When the second transition state in the aqueous oxidation of the Si-Sb bond of SiH2(OH)-SbH2 (a cluster model of antimony-doped silicon) by H2O2 with NH3 (3 further explicit waters, etchant at 1 mol/L, its parts already together, multistep oxidation; at this point: Si-Sb breaks) is calculated with B3LYP-D4/C-PCM, the Si-Sb bond distance (bond to the leaving group) is 3.711 Å and the magnitude of the imaginary vibrational frequency is 49 1/cm.

We ran B3LYP-D4/C-PCM on the intermediate in the aqueous oxidation of the Si-Sb bond of SiH2(OH)-SbH2 (a cluster model of antimony-doped silicon) by H2O2 with HCl (3 further explicit waters, etchant at 1 mol/L, its parts already together, multistep oxidation; at this point: adduct) and found that its Si-Sb bond distance (bond to the leaving group) is 2.609 Å.

We ran B3LYP-D4/C-PCM on the first intermediate in the aqueous cleavage of the Si-Sb bond of SiF3-SbH2 (a cluster model of antimony-doped silicon) by HF2⁻ (3 further explicit waters, etchant at 1 mol/L, associative path; at this point: adduct) and found that its Si-Sb bond distance (bond to the leaving group) is 2.597 Å.